| Formula | Symmetry | Case | experiment | Functional | Remark | Magnetic moment per atom [μB per atom] |
|---|---|---|---|---|---|---|
| VTiO4 | Pc, No. 7 | -2.25% uniaxial strain along [010], other dimensions held | - | DFT-PBEsol | - | 0.17 |
| VLiF4 | I4_1md, No. 109 | +1.2% biaxial strain in the (100) plane | - | DFT-PBEsol | - | 0.33 |
| CrInF5 | Cmcm, No. 63 | - | - | PBE+U | - | 0.00 |
| Fe5Co4Pt2Ni3 | P4mm | -3% uniaxial strain along [001] | - | DFT-PBE | - | 1.67 |
| FeMnGe4 | I422, No. 97 | -2% biaxial strain in the (100) plane | - | DFT-PBEsol | - | 0.38 |
| lepidocrocite (HFeO2) | Cmcm | - | - | LAK | not the ground state | 1.25 |
| Cu2NiCo3 | Cm, No. 8 | +2% uniaxial strain along [010], other dimensions held | - | RPBE | - | 0.95 |
| SbFeO3 | R3c, No. 161 | spins ferromagnetic | - | DFT-PBEsol | - | 0.52 |
| manganese aluminum | Pm-3m, No. 221 | - | - | vdW-DF-cx | - | 0.91 |
| vanadium ditelluride | - | nanosheet, on the lattice of CrTe2 | - | PW91 | - | 0.00 |
| FeCuCa2O4 | P4/mmm, No. 123 | +3.6% biaxial strain in the (001) plane | - | PBE+rVV10L | - | 0.45 |
| MoVS3Se | P3m1 | +1.5% uniaxial strain along [1-100], other dimensions held | - | vdW-DF2 | - | 0.14 |
| TiNaNBr | R3m, No. 160 | +3% biaxial strain in the (0001) plane, other dimensions held | - | DFT-PBEsol | - | 0.25 |
| perovskite yttrium chromite | - | - | - | PBE+U | - | 0.00 |
| La2CoCuSb4 | P-4m2 | - | - | DFT-PBE | - | 0.12 |
| corundum vanadium sesquioxide | R-3c, No. 167 | +1.5% biaxial strain in the (0001) plane, other dimensions held | - | DFT-PBEsol | - | 0.44 |
| Fe6ZrSi6 | P6/mmm, No. 191 | - | - | DFT-r2SCAN | not the ground state | 0.95 |
| MnInO3 | P6_3/mmc, No. 194 | -0.8% biaxial strain in the (0001) plane | - | DFT-PBEsol | not the ground state | 0.74 |
| NiPdRhFe | Pmmm, No. 47 | - | - | DFT-PBEsol | - | 1.22 |
| Li3InMn2O6 | C2/m | - | - | PBE+U | - | 0.00 |
| Ga10CrLa2 | I4/mmm, No. 139 | - | - | DFT-PBE | - | 0.20 |
| Fe2RuNi2 | I4mm | - | - | rSCAN | - | 1.26 |
| europium monoxide | Fm-3m, No. 225 | -0.5% uniaxial strain along [111] | unstrained EuO (cubic, Fm-3m): saturation moment per atom 3.5 μB | DFT-PBE | - | 3.47 |
| Tl2Co3CrSe4 | P-4m2, No. 115 | +3.6% shear strain between [110] and [001] | - | DFT (LDA) | doubtful | 0.37 |
| Sn2Au3Co3 | Amm2, No. 38 | -1% uniaxial strain along [100] | - | DFT-PBEsol | - | 0.51 |
| chromium nitride | I4/mmm, No. 139 | -1.2% biaxial strain in the (100) plane | - | DFT-PBEsol | - | 0.00 |
| ReMoTe4 | P-6m2, No. 187 | - | - | r2SCAN+rVV10 | - | 0.16 |
| SnRuSr2O6 | P4/mmm, No. 123 | at 2 GPa | - | DFT-PBE | not the ground state; doubtful | 0.18 |
| Fe2CsSiAs | I4mm, No. 107 | +1.5% biaxial strain in the (001) plane, other dimensions held | - | DFT-PBEsol | - | 0.47 |
| MnMg7As4 | P-42m, No. 111 | - | - | DFT (LDA) | - | 0.27 |
| FeZnYO4 | R3m, No. 160 | - | - | DFT-PBEsol | - | 0.56 |
| Pt3Pd3CoMn | Pmm2, No. 25 | on the lattice of MnCoPd3Fe3 | - | PW91 | - | 0.92 |